According to PET-OMat-S (machine-learned potential), rhombohedral CoMgO2 (R-3m) has a lowest optical phonon at the zone centre (negative if imaginary) of 219.3 cm⁻¹.